Calculations on the reaction Ru(cod)(CO)3* → Ru(cyclo[CCH2CH2CHCHCH2CH2CH])(CO)3* + H* on Ru(0001) precovered with 1.3 cod per nm² (1.59 nm² cell, cod: 1,5-cyclooctadiene) with harmonic transition-state theory on optB88-vdW//rev-vdW-DF2 (remark: the same calculation in rev-vdW-DF2 missed its lab check on clean surfaces' barriers; only an estimate, as no saddle converged; may be too fast, as any rise to the separated fragments isn't counted) yield a log10 of the reactive uptake coefficient at 300 °C, excluding site blocking by the layer of 0.0.